Computed values

compound & space group & system & method & remark & surface formation energy [J/m^2] \\
\hline
RuNb₅ & Cmmm & (1 1 0) surface plane & r²SCAN & - & 2.65 \\
Hf₂K₂O₅ & Pnna & (0 1 1) surface plane & r²SCAN & - & 0.80 \\
CuPd₃ & I4/mmm & (1 1 1) surface plane & r²SCAN & - & 1.71 \\
ZnGaAlO4 & Imma & (110) surface & r²SCAN & may be polar & 2.04 \\
PtMgLiSb & F4̄3m & (1 1 0) surface plane & r2SCAN+rVV10 & - & 0.64 \\
Tl3Cu3Ta2S8 & C2 & (40-1) surface & r²SCAN & - & 0.21 \\
Ba₃Ti₃O₁₂B₂ & P6̄2m & (101̄1) surface plane & r²SCAN & - & 0.93 \\
CoZnSb2 & P-3m1 & (10-10) surface, no spin & r²SCAN & - & 0.78 \\
HfSc₃Si₈ & Pmm2 & (1 1 3) surface plane & DFT-LDA & - & 1.71 \\
ordered MgSe₀.₀₆₂₅S₀.₉₃₇₅ & I4̄3m & (1 1 0) surface plane & r²SCAN & - & 0.66 \\
Fe3Ni6Zn & P21/m & (201) surface & r²SCAN & - & 2.37 \\
Pd₅Hf & C2/m & (0 0 1) surface plane & r2SCAN+rVV10 & - & 1.97 \\
MoNb & Pm3̄m & (0 0 1) surface plane & r²SCAN & - & 3.38 \\
BiSnPt₂Ba & P2₁/m & (1 0 3) surface plane & r2SCAN+rVV10 & - & 0.89 \\
Sn₈Mn₁₁ & Pnma & (1 0 0) surface plane & r²SCAN & - & 0.81 \\
PtHf₃N & Cmcm & (1 3 0) surface plane & r²SCAN & - & 1.93 \\